A vacancy adjacent to zinc at a substitutional site in Si (in its lowest form at each charge) was studied in DFT-HSE06, where its relaxation volume (charge 0) equals -23.6 Å³, its slope of the formation energy with tensile biaxial strain in the (001) plane (charge 0) equals 182 meV/%, its slope of the formation energy with tensile strain under uniaxial stress along [110] (charge 0, minimum over orientations) equals 45 meV/% and its slope of the formation energy with tensile strain under uniaxial stress along [110] (charge 0, maximum over orientations) equals 125 meV/%.
An arsenic atom occupying a silicon lattice site in 4H-SiC in P6$_{3}$mc, no. 186 (in its lowest form at each charge) was studied in DFT-r2SCAN (remark: not checked against measurements), where its relaxation volume (charge +1, Fermi level at the valence band top) equals 2.1 Å³, its relaxation volume (charge +1, Fermi level at the conduction band bottom) equals 2.5 Å³, its slope of the formation energy with tensile biaxial strain in the (001) plane (charge +1, Fermi level at the valence band top) equals -87 meV/% and its slope of the formation energy with tensile strain under uniaxial stress along [100] (charge +1, Fermi level at the valence band top) equals -35 meV/%.